Calculated properties

Compound  Case  Method  Remark  Result
gaseous Ti(SiH3)(NMe2)3  name: tris(dimethylamido)(silyl)titanium  r2SCAN-D4//ωB97X-D3(BJ)  not checked against measurements  vertical ionization energy 7.53 eV; adiabatic ionization energy (the cation is rearranged) 6.14 eV; adiabatic electron affinity 0.59 eV; anion vertical detachment energy 1.11 eV
gaseous WCl5(SH)  name: pentachloro(sulfanyl)tungsten  CCSD(T)//ωB97X-D3(BJ)  not checked against measurements  vertical ionization energy 10.04 eV; adiabatic ionization energy 9.21 eV; vertical electron affinity 3.71 eV; adiabatic electron affinity 4.06 eV; anion vertical detachment energy 4.21 eV
gaseous MgCp(iPr)  name: (cyclopentadienyl)(isopropyl)magnesium  ωB97M-V//ωB97X-D3(BJ)  not checked against measurements  vertical ionization energy 8.05 eV; adiabatic ionization energy 7.28 eV
gaseous Ni(OH)(iPr-amd)  name: (N,N'-diisopropylacetamidinato)(hydroxo)nickel  r2SCAN-D4//ωB97X-D3(BJ)  not checked against measurements  vertical ionization energy 7.24 eV; adiabatic electron affinity 0.86 eV; anion vertical detachment energy 1.25 eV
gaseous GaCl2(hmds)  name: (bis(trimethylsilyl)amido)dichlorogallium  r2SCAN-D4//ωB97X-D3(BJ)  this method's mean absolute error is over its lab check's limit  vertical ionization energy 8.49 eV
gaseous Y(NH2)(NEtMe)2  name: amidobis(ethylmethylamido)yttrium  PBE0-D3(BJ)//ωB97X-D3(BJ)  not checked against measurements  vertical ionization energy 6.93 eV; adiabatic ionization energy (the cation is rearranged) 6.57 eV; adiabatic electron affinity 0.40 eV; anion vertical detachment energy 0.67 eV
gaseous VH(NHMe)3  name: hydridotris(methylamido)vanadium  r2SCAN-D4//ωB97X-D3(BJ)  not checked against measurements  vertical ionization energy 6.67 eV; adiabatic ionization energy 6.05 eV; adiabatic electron affinity 0.58 eV; anion vertical detachment energy 1.07 eV
gaseous AlMe2(hmds)  name: (bis(trimethylsilyl)amido)dimethylaluminium  r2SCAN-D4//ωB97X-D3(BJ)  this method's mean absolute error is over its lab check's limit  vertical ionization energy 7.84 eV